First-principles data

| Formula | System | Method | Remark | q_IAO(Si) in the ground state [e] |
|---|---|---|---|---|
| ZrO2/SiO2 on Si(001) | Si atom (bonded to 2 O at 1.63 to 1.64 Å and 2 Si at 2.32 to 2.37 Å; 4.4 Å from the defect's centre; 0.5 Å into the Si from the Si/SiO2 interface at the channel's upper face) at interstitial H (charge +1; 1.0 Å into the amorphous SiO2 from the Si/SiO2 interface at the channel's upper face) in a stack | HSE06 | one small model of the interface | 1.07 |
| monoclinic HfO2(001)/amorphous SiO2 stack | Si atom (bonded to 3 O at 1.61 to 1.67 Å and 1 Si at 2.47 Å; 1.3 Å from the defect's centre; 5.0 Å into the amorphous SiO2 from the interface) at an O vacancy (charge 0; 4.9 Å into the amorphous SiO2 from the interface) in a stack | HSE06 | one small model of the interface | 1.38 |